{"formula": "GaKMg₂S₄", "sg": "No. 121", "xc": "HSE06", "calculated smallest direct gap [eV]": 3.837}
{"formula": "Ni₄BP", "sg": "No. 123", "xc": "r2SCAN", "lattice constant a [Å]": 3.500, "lattice constant c [Å]": 5.143, "density [g/cm³]": 7.288, "mean distance to the nearest neighbour [Å]": 2.140}
{"formula": "Li₂K₂SeTe", "sg": "No. 99", "case": "uniaxial strain ε = +1.2% along [110]", "xc": "HSE06", "calculated band gap [eV]": 3.23}
{"formula": "CdZn3SeTe3", "sg": "Amm2", "xc": "PBEsol", "shear modulus (Hill average) [GPa]": 20.58, "Young's modulus (Hill average) [GPa]": 54.18, "Poisson's ratio (Hill average)": 0.317, "longitudinal speed of sound in a polycrystal [km/s]": 3.664, "transverse speed of sound in a polycrystal [km/s]": 1.898}
{"formula": "YAg2In", "sg": "Fm-3m", "xc": "HISS", "density of states within about 0.4 eV of the Fermi level [states/eV per atom]": 0.267}
{"formula": "AlGaSrTe₂S₂", "sg": "No. 30", "xc": "PBEsol", "shear modulus (Hill average) [GPa]": 14.53, "Young's modulus (Hill average) [GPa]": 37.06, "highest zone-centre vibration of the computed cell [cm⁻¹]": 435.9, "energy of mixing from SrGaAlTe4 and SrGaAlS4 in the P4/nbm structure [meV/atom]": 47.12, "Poisson's ratio (Hill average)": 0.275, "longitudinal speed of sound in a polycrystal [km/s]": 3.283}
{"formula": "Mg2CdTeSe2", "sg": "P21", "xc": "r2SCAN", "mean electronic relative permittivity": 5.114, "long-wavelength refractive index (mean over directions)": 2.261}
{"formula": "SnCa₄As", "sg": "No. 123", "xc": "r2SCAN", "formation energy [eV per atom]": -0.92}